According to r²SCAN ΔSCF on r²SCAN+rVV10 geometries, a surface Al atom (bonded to 3 O, and to O of the adsorbate; 0.2 Å above the adsorbate-free surface's top heavy atom; one of 3 alike) beside intact adsorbed dicobalt hexacarbonyl tert-butylacetylene on clean α-Al₂O₃(0001) slab (coverage 0.73 per nm²) (remark: its lab check passed, but had no case like this; its calibration, in a metal, may not carry over; a bond of the surface opens) has an Al 2p3/2 core ionization energy (relative to the vacuum level of the surface with no adsorbate, calibrated using one experimental peak) of 78.88 eV.
At the PBEsol ΔSCF on r²SCAN+rVV10 geometries level, an Al atom (bonded to 2 C, and to N of the surface) of intact adsorbed AlEt3 on clean AlN(101̄0) surface (coverage 1.08 per nm²) (remark: its lab check passed, but had no case like this; partly dissociated, with a bond stretched by over 18%; its calibration, in a metal, may not carry over; at best metastable, as a reacted form is lower) shows an Al 2p3/2 core ionization energy (relative to the vacuum level of the surface with no adsorbate, calibrated using one experimental peak) of 78.07 eV.